DFT results

formula; symmetry; case; theory; electron affinity χ [eV]
(110)-oriented orthorhombic BaVS3 surface; C2221; t_film = 11.4 Å; HSE06; 2.88
(010)-oriented monoclinic CaNb2O6 surface; C2/m; t_film = 7.6 Å; HSE06; 2.34
(010)-oriented monoclinic Bi5Sb7 surface; Cm; t_film = 6.6 Å; PBEsol; 4.34
(11-20)-oriented rhombohedral Na3LaCl6 surface; R-3; t_film = 14.0 Å; r2SCAN; 2.97